Computed values

[LDA] SrGe2 [P-3m1]: lowest zone-centre optic mode frequency (negative when imaginary) = 124.5 cm-1
[PBEsol] D022 tantalum trialuminide, -3.6% biaxial strain in the (110) plane: mean density of states in a window of roughly ±0.2 eV centred on E_F = 0.134 states/eV per atom, intraband plasma frequency ω_p (isotropic average) = 1.832 eV, directionally averaged resistivity–mean free path product = 56.47 10⁻¹⁶ Ω m², strain energy = 48.57 meV per atom, mean in-plane stress (negative in compression) = -14.88 GPa
[PBEsol] antiperovskite Ni3CdN, +3% biaxial strain in the (001) plane: mean density of states in a window of roughly ±0.2 eV centred on E_F = 0.682 states/eV per atom, intraband plasma frequency ω_p (isotropic average) = 3.275 eV, ab-plane unscreened plasma frequency = 3.154 eV, c-axis unscreened plasma energy = 3.505 eV, directionally averaged resistivity–mean free path product = 14.29 10⁻¹⁶ Ω m², ρλ perpendicular to the c-axis = 15.89 10⁻¹⁶ Ω m²
[PBE] Cd2STe [P-4m2, tetragonal]: cell volume per atom = 31 Å^3/atom
[PBEsol] ScGaAlN3 [P3m1]: zero-frequency electronic refractive index (directional average) = 2.831
[PBE] CsCl-type SrCd, +1.12% shear strain between [001] and [110]: mean density of states in a window of roughly ±0.2 eV centred on E_F = 0.686 states/eV per atom, mean Fermi velocity ⟨v_F⟩ = 5.764 10⁵ m/s
[PBEsol] antifluorite lithium selenide, +1% biaxial strain in the (111) plane: lowest zone-centre optic mode frequency (negative when imaginary) = 275.8 cm-1, orientation-averaged phonon thermal conductivity at 300 K = 9.583 W m⁻¹ K⁻¹, lattice thermal conductivity κ_⊥ (normal to c) at 300 K = 9.452 W m⁻¹ K⁻¹, lattice contribution to the c-axis thermal conductivity at 300 K = 9.845 W m⁻¹ K⁻¹, Tr(κ_L)/3 at 300 K with zero isotopic mass variance = 10.36 W m⁻¹ K⁻¹
[PBEsol] rock-salt ZnO [Fm-3m]: orientation-averaged phonon thermal conductivity at 300 K = 9.639 W m⁻¹ K⁻¹, Tr(κ_L)/3 at 300 K with zero isotopic mass variance = 9.766 W m⁻¹ K⁻¹ [measured: ZnO (P63mc): thermal conductivity 60 W/(m K) (ceramic, 298 K, 0.5% porosity)]
[PBEsol] Ti2Cd [I4/mmm, tetragonal], +0.8% biaxial strain in the (001) plane: lowest zone-centre optic mode frequency (negative when imaginary) = 109.3 cm-1, phonon-limited basal-plane resistivity at 300 K = 40.32 μΩ-cm, phonon contribution to the c-axis resistivity at 300 K = 39.32 μΩ-cm, electron-phonon coupling parameter = 0.450, mean free path l_e of conduction electrons at 300 K = 6.186 nm
[SevenNet-0 (machine-learned potential)] W2MoC3 [P-6m2, hexagonal]: formation energy per atom = -0.1 eV/atom
[PBEsol] TiSnS4 [I-4, tetragonal]: electron effective mass = 0.65 mₑ
[rev-vdW-DF2] kotulskite (palladium monotelluride), at 2 GPa: mean density of states in a window of roughly ±0.2 eV centred on E_F = 0.495 states/eV per atom, mean Fermi velocity ⟨v_F⟩ = 5.813 10⁵ m/s